Within r2SCAN+rVV10, ZnS (100) [F-43m] on a CaO (100) [Fm-3m] substrate is found to have a work of separation of 0.911 J m-2, a shortest distance across the interface of 1.96 angstrom and an interface dipole (ID) of 2.26 eV.
Within r2SCAN+rVV10, NbC (100) [Fm-3m] on a LuNbO4 (110) [C2/c] substrate (remark: this method failed a lab check: work of separation) is found to have a work of separation of 1.00 J m-2.
Within r2SCAN+rVV10, Mg (10-11) [P63/mmc] on a Ti (10-10) [P63/mmc] substrate is found to have a work of separation of 2.61 J m-2, a shortest distance across the interface of 2.87 angstrom and a ΔΦ (Mg relative to Ti) of -0.141 eV.
Within r2SCAN+rVV10, Pm-3m Sc3InN(110) on F-43m SiC(110) (remark: this method failed a lab check: work of separation) is found to have a work of separation of 3.14 J m-2.
LaPb3 (100) [Pm-3m] on a Ca2Ge (001) [Pnma] substrate was studied in r2SCAN+rVV10 (remark: this method failed a lab check: work of separation), where its work of separation equals 1.13 J m-2.
Within r2SCAN+rVV10, SnO2 (110) [P42/mnm] on a Cu2CdSnTe4 (101) [I-42m] substrate is found to have a work of separation of 1.09 J m-2, a shortest distance across the interface of 2.00 angstrom and an interface dipole (ID) of 1.06 eV.
YSi2 (001) [I41/amd] on an Au (100) [Fm-3m] substrate, coincidence cell 3 was studied in r2SCAN+rVV10, where its work of separation equals 3.05 J m-2, its shortest distance across the interface equals 2.44 angstrom and its ΔΦ (YSi2 relative to Au) equals -0.548 eV.
GaN (100) [F-43m] on a MgTa2O6 (100) [P42/mnm] substrate, coincidence cell 2 was studied in r2SCAN+rVV10, where its work of separation equals 3.22 J m-2, its shortest distance across the interface equals 1.86 angstrom and its interface dipole (ID) equals 0.848 eV.